DFT results

DFT-HSE06 gives the oxygen vacancy after NH addition in the near-interface region of an all-amorphous SiO₂-on-InGaZnO₄ stack (model #2) (1.3 Å into the a-InGaZnO₄ from interface 2) (remark: one site in one model; the glass itself may hold the carrier; the passivant doesn't stay bonded at the defect; the defect moves or rebonds away from this site; includes a wider rearrangement of the stack; an unsure charge correction; this method missed its lab check) a defect level (+5/0) above EV of a-InGaZnO₄ of 2.15 eV.